Computed values

Q: What does ωB97M-V without VV10//ωB97X-D3(BJ) give for gaseous W(vtms)(CO)4 (name: tetracarbonyl(vinyltrimethylsilane)tungsten) (remark: not checked against measurements)?
A: The isotropic static electronic polarizability is 29.2 Å^3.

Q: What does r²SCAN molecular dynamics give for one impact of a neutral 35 eV Ar atom on Si(100)-(2×1):F with one F per dimer Si atom (θ = 0°, impact point 0.1 Å from the topmost atom, F, trajectory 0.11 Å from F sitting 1.5 Å above the top and 0.60 Å from top-level Si, T = 0 K) (remark: not checked against measurements; a longer run might end differently; one trajectory, not a mean)?
A: The number of original slab bonds still broken between the remaining atoms after relaxation is 2 and the N<sub>new</sub>, new bonds in the slab between remaining atoms after relaxing is 2.

Task: estimate the PBE0-D3(BJ)//ωB97X-D3(BJ) result for the gas-phase dissociation RuH(hfac)(CO)2 → RuH(CO)2 + hfac (hfac: hexafluoroacetylacetonato) (remark: not checked against measurements).
Answer: energy required to break the bond at T = 0 K 4.72 eV

Task: estimate the RPBE result for a defect pair of tungsten-site molybdenum and selenium-site phosphorus in 2H-WSe<sub>2</sub> (space group P6<sub>3</sub>/mmc) (2H polytype, at the measured lattice, charge -1, Cs symmetry, local vibrational mode: the highest of 4).
Answer: harmonic frequency ω 375 1/cm

Task: estimate the DD-r²SCAN result for a defect pair of oxygen-site carbon and aluminum-site calcium in alpha-Al<sub>2</sub>O<sub>3</sub> (space group R-3c) (lowest-energy configuration for each charge state) (remark: the pair may not be bound; not checked against measurements).
Answer: relaxation volume at charge -2, Fermi level at the top of the valence band 20.3 Å^3 and relaxation volume in charge state -2 with the Fermi level at the conduction band minimum 4.2 Å^3

Task: estimate the DFT-PBEsol result for oxygen atoms inserted at random interstitial positions in AlNi<sub>3</sub> (space group Pm-3m) (defect-to-lattice-site ratio 5.8:100, initial spin moments aligned parallel).
Answer: D<sub>calc</sub> 7.54 g/cm3 and volumetric strain with respect to the ideal crystal with an equal number of sites (error bar of at least 0.5 percentage points) 4.6 %

Q: What does RPBE ΔSCF on r²SCAN+rVV10 geometries give for a Cl atom (bonded to Si, and to Ir of the surface) of intact adsorbed SiMe2Cl2 on clean (111) surface of iridium (adsorbate coverage of 0.98 per nm²) (remark: not checked against measurements; at best metastable, as a reacted form is lower)?
A: The core-level Cl 2p3/2 binding-energy shift (relative to Cl bonded to Si in gaseous SiMe2Cl2, after adding the adsorbate-free surface's work function) is -1.06 eV.

Task: estimate the PBE0-D3(BJ) on r²SCAN+rVV10 geometries result for one H2O molecule in MgSiO<sub>3</sub> glass (remark: not checked against measurements; a learned potential made the glass; for the intact gas, which may also react with the glass; in some cells a lower path may be missing, or one of the path's saddles is unconfirmed, so the barrier may be too low, or the gas reacts beyond the saddle, or the top is approximate, as no saddle converged).
Answer: median permeation barrier over 5 cells (highest point on the lowest-barrier path through the glass, relative to the free gas) 1.27 eV and diffusion energy barrier ΔE<sub>diff</sub> (top of the easiest pathway through the glass, with the lowest-energy site as zero), median value for 5 cells 2.60 eV